Calculated properties

- amorphous C72Si20H8 at 2.715 g/cm³: r2SCAN+rVV10 (remark: a learned potential made the glass) harmonic heat capacity (100 K) 0.150 J/(g K), harmonic heat capacity (150 K) 0.304 J/(g K), harmonic heat capacity (200 K) 0.463 J/(g K), harmonic heat capacity (250 K) 0.615 J/(g K), harmonic heat capacity (300 K) 0.754 J/(g K), harmonic heat capacity (400 K) 0.983 J/(g K)
- Si-N-O glass (40 at.% N and 20 at.% O, balance Si), La(Si): hybrid DFT (HSE06) (remark: this method missed its lab check in oxides; a learned potential made the glass) standard deviation over sites of the vertical level above valence band (charge 0 to -1) 0.91 eV